Calculated properties

Rh3InBi2 in P6/mmm was studied in rev-vdW-DF2, where its magnetic moment per atom equals 0.00 μB/atom.

monoclinic NaTiOF$_{3}$ in P2$_{1}$/c, #14 was studied in HSEsol, where its calculated lowest direct bandgap equals 4.44 eV, its ρ$_{calc}$ equals 3.13 g cm⁻³ and its ΔE vs. competing phases equals 44 meV per atom.

Within r²SCAN, a (111)-oriented surface of monoclinic Ba$_{2}$Hg(BO$_{3}$)$_{2}$ in C2/m, #12 is found to have an ionization potential of 5.26 eV.

Within r²SCAN, L12-ordered Cu$_{3}$Ag is found to have a G of 47 GPa and a Young modulus of 128 GPa.

Within r²SCAN, a (010)-oriented surface of orthorhombic Ca$_{2}$ReC$_{2}$ in Pnma, #62 is found to have a surface energy per unit area of 1.12 J/m².

Within r2SCANh, orthorhombic AuGaS$_{2}$ in Ibam, #72 is found to have an electronic dielectric constant of 5.97, a lowest Γ-point optical vibrational wavenumber of 51 cm-1 and a maximum zone-center phonon frequency with LO-TO splitting of 397 cm-1.

Within r2SCAN+rVV10, the (100) surface of PbTe2 in Pa-3 is found to have an ionization potential of 4.44 eV.

Within r2SCAN+rVV10 with independent particles and G0W0's gap, LiVWS4 in Pmma (gap: G0W0, wavelength: 589, thickness: 30) is found to have a spread in the absorption edge across light polarizations of 0.68 eV, an absorption coefficient at 589 nm of 16.17 per μm, a photovoltaic efficiency limit for an absorber thickness of 30 nm of 13.3 % and an independent-particle electronic dielectric constant of 11.83.

Ti3Ta5 in P-4m2 was studied in r²SCAN, where its G equals 35 GPa and its Young modulus equals 98 GPa.

Within HSE06 with spin-orbit coupling, trigonal MgCd$_{2}$P$_{2}$ in P$\bar{3}$m1, #164 is found to have a calculated bandgap energy of 0.95 eV.

rhombohedral LaHfN$_{2}$ in R$\bar{3}$m, #166 was studied in r²SCAN, where its ρ$_{calc}$ equals 10.04 g cm⁻³, its ΔE vs. competing phases equals -9 meV per atom, its energy of cohesion equals 6.77 eV atom⁻¹ and its DOS(E$_{F}$) equals 0.27 per eV per atom.

Within r²SCAN, tetragonal K$_{2}$NaAu$_{2}$ in P4$_{2}$/mnm, #136 is found to have a ρ$_{calc}$ of 5.35 g cm⁻³, an energy of cohesion of 2.16 eV atom⁻¹ and a DOS(E$_{F}$) of 0.295 per eV per atom.